Simulation summary

We ran r2SCAN on InB3N4 in P-43m (remark: doubtful) and found that its mh* (harmonic average over directions) is 0.914 m_e.
When Li2PdF3Cl in Amm2, no. 38 is calculated with HSE06 (remark: doubtful), the mh* (harmonic average over directions) is 0.988 m_e.
We ran AK13 on ScYAl2N4 in P2/m, no. 10 and found that its mh* (harmonic average over directions) is 0.525 m_e.
When CaRuO4 in I4_1/a, no. 88 is calculated with r2SCAN+rVV10, the mh* (harmonic average over directions) is 4.448 m_e and the maximum spin magnetic moment on a single atom is 0.904 μB.
We ran r2SCAN on BeZn4Se5 in I-4m2, no. 119 and found that its mh* (harmonic average over directions) is 0.326 m_e.
We ran HSE06 on Rb4SnGe3Sb2Bi2 in Cm, no. 8 (remark: doubtful: the gap is so narrow that the bands may be inverted) and found that its mh* (harmonic average over directions) is 0.257 m_e.
When cubic perovskite CsHgF3 (-2.4% (111) biaxial strain) is calculated with r2SCAN (remark: doubtful), the mh* (harmonic average over directions) is 0.861 m_e.
We ran SCAN+rVV10 on SnHgS2 in P3m1, no. 156 and found that its mh* (harmonic average over directions) is 0.535 m_e.
When RbBrCl2 in P6_3/mmc, no. 194 is calculated with PBEsol+D4 (remark: doubtful), the mh* (harmonic average over directions) is 2.143 m_e.
We ran r2SCAN+D3(BJ) on Ga4SiGe3O14 in R-3m, no. 166 and found that its mh* (harmonic average over directions) is 1.259 m_e.
We ran r2SCAN+D3(BJ) on NaLiMgS2 in P3m1 (remark: doubtful) and found that its mh* (harmonic average over directions) is 1.081 m_e.
We ran r2SCAN on ZnHfN2 in I-42d (remark: doubtful) and found that its mh* (harmonic average over directions) is 1.375 m_e.
When InSeI in C2/m, no. 12 is calculated with LDA (remark: doubtful: it relaxed to a cell whose proportions differ from the given one's by over 8%), the mh* (harmonic average over directions) is 0.464 m_e, the arithmetic mean of the Voigt and Reuss shear moduli is 8.60 GPa, the VRH-averaged elastic modulus E is 22.70 GPa and the ν_VRH is 0.320.
When Cu2NiSiO4 in P2/m, no. 10 is calculated with PBEsol+SOC, the mh* (harmonic average over directions) is 1.776 m_e, the maximum spin magnetic moment on a single atom is 1.485 μB and the largest single-atom μ_orb (magnitude) is 0.125 μB.
When LiBaBi in P-6m2, no. 187 is calculated with r2SCAN (remark: doubtful), the mh* (harmonic average over directions) is 0.161 m_e.
We ran vdW-DF3-opt2 on CsRbPb2STe2 in Cm, no. 8 and found that its mh* (harmonic average over directions) is 1.064 m_e and its ΔH_mix relative to Cs2Pb2STe2 (C2/m) and Rb2Pb2STe2 (C2/m) is 1.840 meV/atom.